First-principles data

With r2SCAN+rVV10 on rev-vdW-DF2 geometries, we obtain for an ordered monolayer of the alkyne C10H18 (R-C≡CH → RCC* + ½ H2, R = octyl) on bare Rh(111) (4.02 molecules per nm², 1 per cell) (remark: this kind of calculation missed its lab check; such changes were mostly too negative) a WF shift vs. uncoated substrate of -1.45 eV. Calculations on an ordered monolayer of the amine C10H6F17N (R-NH2 → RNH2*, R = 1H,1H,2H,2H-perfluorodecyl) on bare wurtzite ZnO(101̄0) (1.99 molecules/nm², 1 per cell) with r2SCAN+rVV10 on rev-vdW-DF2 geometries (remark: this kind of calculation missed its lab check; such changes were mostly too negative) yield a work function change upon coating (vacuum level shift, no band bending) of -1.14 eV. With optB88-vdW on rev-vdW-DF2 geometries, we obtain for an ordered monolayer of the carboxylic acid C13H26O2 (R-COOH → RCOO* + ½ H2, R = dodecyl) on bare Ti(0001) (4.49 molecules per nm², 1 per cell) (remark: this kind of calculation missed its lab check; r2SCAN+rVV10's magnetism here may be an artefact; such changes were mostly too negative; noisy by about 0.05 eV; a carboxylate has bent over, and binds through its carbon too; without spin, though the layer may be magnetic) a WF shift vs. uncoated substrate of -1.39 eV. Calculations on an ordered monolayer of the phosphonic acid C11H26NO3P (R-PO(OH)2 → RPO3H* + ½ H2, R = 11-aminoundecyl) on bare Au(111) (4.58 molecules per nm², 1 per cell) with rev-vdW-DF2 (remark: this kind of calculation missed its lab check; such changes were mostly too negative; without the herringbone reconstruction) yield a WF shift vs. uncoated substrate of -1.14 eV. With optB88-vdW on rev-vdW-DF2 geometries, we obtain for an ordered monolayer of the carboxylic acid C13H26O2 (R-COOH → RCOO* + H*, R = dodecyl, H* on a surface anion) on clean RuO₂(110) (5.1 molecules/nm², 2 per cell) (remark: this kind of calculation missed its lab check; r2SCAN+rVV10's magnetism here may be an artefact; such changes were mostly too negative; noisy by about 0.05 eV; not every molecule is bonded to the surface; protons moved, so the layer isn't quite the equation's product; without spin, though the layer may be magnetic) a WF shift vs. uncoated substrate of -1.29 eV. With optB88-vdW on rev-vdW-DF2 geometries, we obtain for an ordered monolayer of the thiol C11H25NS (R-SH → RS* + ½ H2, R = 11-aminoundecyl) on clean TiN(100) (3.74 molecules/nm², 1 per cell) (remark: this kind of calculation missed its lab check; such changes were mostly too negative; noisy by about 0.05 eV) a WF shift vs. uncoated substrate of 1.64 eV. With BEEF-vdW on rev-vdW-DF2 geometries, we obtain for an ordered monolayer of the phosphonic acid C6H7O3P (R-PO(OH)2 → RPO3H* + H*, R = phenyl, H* on a surface anion) on clean rutile SnO₂(110) (4.66 molecules/nm², 2 per cell) (remark: this kind of calculation missed its lab check; sensitive to the slab's thickness; such changes were mostly too negative; not every molecule is bonded to the surface; protons moved, so the layer isn't quite the equation's product) a work function change upon coating (vacuum level shift, no band bending) of -2.35 eV. With BEEF-vdW on rev-vdW-DF2 geometries, we obtain for an ordered monolayer of the thiol C11H25NS (R-SH → RS* + ½ H2, R = 11-aminoundecyl) on bare Cu(100) (3.94 molecules per nm², 1 per cell) (remark: this kind of calculation missed its lab check; without the metal adatoms that real thiolates bind; such changes were mostly too negative) a WF shift vs. uncoated substrate of -2.41 eV.